DFT results

We ran DFT-r2SCAN on Ni₂La₃Si₃ (Cmcm, orthorhombic) and found that its volume-normalized absorption cross section of a small nanosphere in water (400–700 nm) is 15 μm²/μm³ and its volume-normalized absorption cross section of a small nanosphere in water (700–1350 nm) is 6.3 μm²/μm³. We ran DFT-r2SCAN on Y4AgGa3 (P4/mmm) and found that its volume-normalized absorption cross section of a small nanosphere in water (400–700 nm) is 15 μm²/μm³ and its volume-normalized absorption cross section of a small nanosphere in water (700–1350 nm) is 3.8 μm²/μm³. When SnNi₂Sc₆ (Immm, orthorhombic) is calculated with DFT-r2SCAN, the volume-normalized absorption cross section of a small nanosphere in water (400–700 nm) is 17 μm²/μm³ and the volume-normalized absorption cross section of a small nanosphere in water (700–1350 nm) is 5.4 μm²/μm³. We ran r2SCAN+rVV10 on Zr₂Ba₃S₆ (R-3c, rhombohedral) and found that its volume-normalized absorption cross section of a small nanosphere in water (400–700 nm) is 2.7 μm²/μm³ and its volume-normalized absorption cross section of a small nanosphere in water (700–1350 nm) is 12 μm²/μm³.